According to DFT-PBEsol, a neutral silicon antisite on the germanium site (site 3 of 5) in SiGe [Cm, no. 8] (30-atom cell, Si-rich) has an E_form of 0.03 eV.
According to DFT (r2SCAN), a neutral gallium antisite on the zinc site in indium gallium zinc oxide [R3m, no. 160] (28-atom cell, from the pure elements) has an E_form of 0.06 eV.
At the PET-MAD-S 1.6 (machine-learned potential) level, a neutral arsenic antisite on the gallium site in GaInNAs [R3m, no. 160] (28-atom cell, from the pure elements) shows an E_form of 2.12 eV.
At the PBE+D3(BJ) level, a neutral Se-on-Pt antisite (site 1 of 3) in Pt2Se3Te [P-3m1] (36-atom cell, from the pure elements) shows an E_form of 1.47 eV.
According to MACE-MPA-0 (machine-learned potential), a neutral bromine antisite on the chlorine site (site 2 of 2) in Cs5Cl3Br2 [Cmmm, no. 65] (30-atom cell, from the pure elements) has an E_form of 0.26 eV.
At the PET-OMat-S+D3(BJ) (machine-learned potential) level, a neutral silicon-site vacancy in orthorhombic tridymite (silicon(IV) oxide) [C2221, no. 20] (36-atom cell, Si-rich) shows an E_form of 14.13 eV.
At the DFT-PBEsol level, a neutral cadmium-site vacancy in hexagonal cadmium(II) telluride (36-atom cell, Te-rich) (remark: doubtful) shows an E_form of 1.72 eV.
At the r2SCAN+rVV10 level, a neutral carbon self-interstitial in Si4C3Ge [Amm2, no. 38] (48-atom cell, from the pure elements) (remark: doubtful: it includes the strain energy of another functional's geometry) shows an E_form of 1.96 eV.
According to PET-OMAD-S+D3(BJ) (machine-learned potential), a neutral selenium antisite on the tin site (next to 3 S and 3 Se) in Sn4Se5S3 [Cm, no. 8] (24-atom cell, from the pure elements) has an E_form of 1.73 eV.
According to DFT-PBE, a neutral N interstitial in epsilon-HfH2 [I4/mmm] (24-atom cell, H-rich) (remark: doubtful: it includes the strain energy of another functional's geometry) has an E_form of 0.10 eV.
At the DFT-PBE level, a neutral aluminum-site vacancy (site 2 of 3) in Ga3Al5Au4 [P-43m, no. 215] (24-atom cell, from the pure elements) (remark: doubtful) shows an E_form of 1.05 eV.
At the DFT (LDA) level, a neutral Li interstitial in WMoSe2Te2 [P3m1] (24-atom cell, from the pure elements) (remark: doubtful: it includes the strain energy of another functional's geometry) shows an E_form of -0.23 eV.
At the PET-OMat-S (machine-learned potential) level, a neutral B interstitial in AlBN2 [Cm] (32-atom cell, from the pure elements) shows an E_form of 2.48 eV.
At the PET-MAD-S 1.6 (machine-learned potential) level, a neutral interstitial carbon atom in NbZrHf2N4 [Cmmm, no. 65] (32-atom cell, from the pure elements) shows an E_form of 6.93 eV.
According to DFT (r2SCAN), a neutral palladium-site vacancy in orthorhombic palladium diselenide (24-atom cell, Se-rich) (remark: doubtful: it includes the strain energy of another functional's geometry) has an E_form of 0.08 eV.
At the DFT (LDA) level, a neutral silicon-site vacancy in zirconium silicon sulfide [Cmme, no. 67] (under +1.6% of biaxial strain in the (110) plane, 24-atom cell, from the pure elements) (remark: doubtful: it includes the strain energy of another functional's geometry) shows an E_form of 2.31 eV.
At the MACE-MPA-0 (machine-learned potential) level, a neutral magnesium-site vacancy in ZnMgO2 [R-3m, no. 166] (under +2.4% of biaxial strain in the (0001) plane ({111} on the underlying cubic axes), 28-atom cell, from the pure elements) shows an E_form of 6.00 eV.
At the DFT-PBEsol level, a neutral interstitial oxygen atom in RhRu [R-3m, no. 166] (32-atom cell, Rh-rich) shows an E_form of 1.44 eV.
At the DFT (r2SCAN) level, a neutral silicon-site vacancy in Ni2GeSi [Pmm2, no. 25] (32-atom cell, from the pure elements) (remark: doubtful: it includes the strain energy of another functional's geometry) shows an E_form of 2.19 eV.
At the DFT-PBE level, a neutral nitrogen-site vacancy (site 5 of 8) in SiGe5N8 [Pm, no. 6] (28-atom cell, from the pure elements) shows an E_form of 2.31 eV.
At the PW91 level, a neutral interstitial copper atom in aluminium arsenide [I-4m2, no. 119] (under +1.5% of biaxial strain in the (001) plane, 32-atom cell, As-rich) (remark: doubtful: it includes the strain energy of another functional's geometry) shows an E_form of 2.03 eV.
According to PBE+D4, a neutral gallium self-interstitial in GaInN2 [R3m, no. 160] (28-atom cell, from the pure elements) (remark: doubtful: it includes the strain energy of another functional's geometry) has an E_form of 4.71 eV.
According to DFT-PBEsol, a neutral O vacancy (next to 4 Pb) in PbZnO2 [P4/nmm] (32-atom cell, from the pure elements) has an E_form of 3.53 eV.
At the DFT (LDA) level, a neutral S vacancy in Mg2SSe [I-4m2] (32-atom cell, from the pure elements) (remark: doubtful: it includes the strain energy of another functional's geometry) shows an E_form of 4.41 eV.
According to PBEsol+D3, a neutral cadmium antisite on the zinc site in ZnCd2MgS4 [Pm, no. 6] (32-atom cell, from the pure elements) (remark: doubtful: it includes the strain energy of another functional's geometry) has an E_form of 0.05 eV.
According to DFT (r2SCAN), a neutral phosphorus-site vacancy in Ga3P2As [I-4m2, no. 119] (30-atom cell, from the pure elements) (remark: doubtful: it includes the strain energy of another functional's geometry) has an E_form of 3.88 eV.
At the DFT (LDA) level, a neutral ruthenium antisite on the lanthanum site (site 1 of 7) in PdRuLa7Te2 [Cm, no. 8] (33-atom cell, from the pure elements) shows an E_form of 1.72 eV.
At the PW91 level, a neutral oxygen-site vacancy (site 4 of 4) in LiNaI6O16 [P-4, no. 81] (24-atom cell, from the pure elements) (remark: doubtful: it includes the strain energy of another functional's geometry) shows an E_form of 0.98 eV.
At the rev-vdW-DF2 level, a neutral Mo-on-Ta antisite in TaMoSe2Te2 [P-6m2] (24-atom cell, from the pure elements) shows an E_form of -0.16 eV.
At the MACE-MPA-0 (machine-learned potential) level, a neutral oxygen-site vacancy (site 2 of 2) in sodium iridate [C2/m, no. 12] (36-atom cell, from the pure elements) shows an E_form of 3.76 eV.
At the r2SCAN+rVV10 level, a neutral tungsten-site vacancy in TaWTe4 [P-6m2, no. 187] (24-atom cell, from the pure elements) (remark: doubtful: it includes the strain energy of another functional's geometry) shows an E_form of 2.45 eV.
At the PET-OMat-S (machine-learned potential) level, a neutral Sb vacancy (site 2 of 3) in GeBiSb3Te7 [P3m1] (36-atom cell, from the pure elements) (remark: doubtful: it includes the strain energy of another functional's geometry) shows an E_form of 0.90 eV.